DFT results

| Formula | Case | Theory | Product-state length of the new Cl-Y bond [Å] |
|---|---|---|---|
| YF3(010) | ligand transfer F* + SiCl4 → Cl* + SiFCl3, which hands Cl to a top Y atom (originally bonded to 8 F), 1.66 nm² cell | r2SCAN+rVV10 | 2.74 |